DFT results

Q: What does HISS give for the (10-11) surface plane of Y3Se2 [R-3c, rhombohedral] (slab thickness = 11.3 Å)?
A: The electronic DOS in a window of about ±0.2 eV centered on the Fermi energy is 0.583 states/eV per atom.

Task: estimate the HSE06 result for an antimony atom occupying a selenium lattice site (site 4 of 4) in Mg3Pb4S3Se4 [Cm, monoclinic] (1 out of 12) (remark: doubtful).
Answer: total magnetic moment per cell 0.500 Bohr magnetons and highest spin magnetic moment among all atomic sites 0.138 Bohr magnetons

Q: What does HSE06+D3(BJ) give for a neutral hafnium monovacancy (3-fold site) in Hf2SnS5Te [P3m1, trigonal] (36 atoms per supercell)?
A: The electronic DOS in a window of about ±0.4 eV centered on the Fermi energy is 0.071 states/eV per atom.

Task: estimate the HSE06+D3(BJ) result for a neutral sulfur monovacancy (site 3 of 5) in Hf3ZrS5Te3 [Pm, monoclinic] (24 atoms per supercell).
Answer: computed energy separation between the highest filled and lowest empty states 0.000 eV, total magnetic moment per cell 2 Bohr magnetons and highest spin magnetic moment among all atomic sites 0.357 Bohr magnetons

Task: estimate the LDA result for In substituting for Ga in Mg5GaSn [P4/mmm] (1 in 8) (remark: doubtful: it includes the strain energy of another functional's geometry).
Answer: substitutional energy 0.3 eV

Task: estimate the r2SCAN+SOC result for the (110) surface of Ta5Nb4Pd [P4/mmm] (9.3 Å film).
Answer: computed band gap 0.0 eV

Task: estimate the r²SCAN result for a (10-10) thin film of MgCd2S3 (thickness ≈ 10 Å, indexed as {211} in the underlying cubic cell).
Answer: E_vac − E_CBM 4.4 eV

Q: What does HSE06 give for Zn2SnSeS3 [Cm, monoclinic]?
A: The E_form is -0.7 eV/atom.

Task: estimate the r²SCAN result for the (010) surface plane of TaNb2W2Si10 [Fmmm, orthorhombic] (slab thickness = 8.0 Å).
Answer: surface energy per unit area 2.1 J/m2

Q: What does HSE06 give for a phosphorus atom occupying a silicon lattice site (site 7 of 10) in Sn2Si5 [P1, triclinic] (1 out of 20)?
A: The substitutional energy is 0.5 eV.

Q: What does PBEsol give for the (010) surface plane of SrRh2Bi2 [P21/m, monoclinic] (slab thickness = 4.7 Å)?
A: The surface energy per unit area is 0.6 J/m2.

Task: estimate the PBEsol result for a mercury atom occupying a thallium lattice site in TlCdCl3 [Imma, orthorhombic] (1 out of 6).
Answer: total magnetic moment per cell 1 Bohr magnetons and highest spin magnetic moment among all atomic sites 0.416 Bohr magnetons

Task: estimate the r²SCAN result for Ru2Ir3Co2 [C2/m, monoclinic].
Answer: magnetic moment 0.6 μB/atom

Task: estimate the r²SCAN result for the (001) surface of CaMg4Ag2 [P42/mnm] (9.1 Å film).
Answer: work function 3.5 eV

Task: estimate the r²SCAN result for Hf2Ru [P4/mmm, tetragonal].
Answer: average volume per atom 19 Å³ per atom

Task: estimate the optB88-vdW result for a scandium atom occupying a tungsten lattice site (next to 6 Se) in TaWSSe3 [P3m1, trigonal] (1 out of 6).
Answer: electronic DOS in a window of about ±0.4 eV centered on the Fermi energy 0.490 states/eV per atom

Task: estimate the HSE06 result for NiPtSi2 [Pmn21, orthorhombic].
Answer: E_form -0.6 eV/atom

Task: estimate the HSEsol result for the (001) surface of CdSe [P42/mnm] (6.5 Å film).
Answer: computed smallest direct gap 2.183 eV
As measured, bulk CdSe (P63mc) has a band gap of 1.74 eV (300 K).

Task: estimate the PET-OMAD-S (machine-learned potential) result for Ti4Ir3 [P63/m, hexagonal].
Answer: lowest zone-center optical phonon frequency (negative if imaginary) 99.34 cm⁻¹

Task: estimate the PBEsol result for a lead atom occupying a silver lattice site in Ag2SiTe3 [Cm, monoclinic] (1 out of 12).
Answer: substitutional energy 0.4 eV

Q: What does PBEsol give for the (010) surface plane of K2HOBr [P21/m, monoclinic] (slab thickness = 4.2 Å)?
A: The VBM depth below vacuum is 5.0 eV.

Task: estimate the r²SCAN result for a manganese atom occupying a nickel lattice site in CoPd2Ni [Cmmm, orthorhombic] (1 out of 8).
Answer: substitutional energy -1.3 eV

Q: What does r²SCAN give for Sc3RhNi2Si2Ge [Pm]?
A: The mass density is 5.849 g cm⁻³, the average distance from each atom to its closest neighbor is 2.541 Å, the lattice constant a is 6.382 Å, the lattice constant b is 3.854 Å, the cell parameter along the c axis is 6.383 Å and the conventional unit-cell parameter β is 119.0 °.

Q: What does HSE06 give for the (010) surface of Sc2Te3 [Immm] (11.5 Å film)?
A: The computed band gap is 1.3 eV.